Task: estimate the HISS+SOC result for tetragonal AgRhMg4 (P4/mmm, #123) (under 3 GPa pressure).
Answer: DOS within ~0.2 eV of EF 0.214 states/eV per atom

Task: estimate the DFT (PBEsol) result for ZnTi5 (P-6m2) (on the lattice of MgTi5).
Answer: DOS within ~0.2 eV of EF 1.046 states/eV per atom, direction-averaged ωp 3.153 eV, basal-plane Drude plasma energy ħω_p 3.542 eV, ħω_p,c 2.176 eV, direction-averaged resistivity scaling figure of merit (ρ0λ) 15.43 10⁻¹⁶ Ω m² and bulk resistivity × MFP, basal plane 12.40 10⁻¹⁶ Ω m²

Task: estimate the DFT (r2SCAN) result for monoclinic In2AlAs2Bi (Cm, #8).
Answer: cell volume per atom 29.3 Å3/atom

Task: estimate the MACE-MPA-0+D3(BJ) (machine-learned potential) result for YHBrI (P63mc).
Answer: polycrystalline shear modulus in the Voigt-Reuss-Hill approximation 15.95 GPa, E_VRH 38.07 GPa, elastic tensor component C11 87.36 GPa, elastic tensor component C12 22.45 GPa, elastic tensor component C13 -1.88 GPa and elastic tensor component C33 22.80 GPa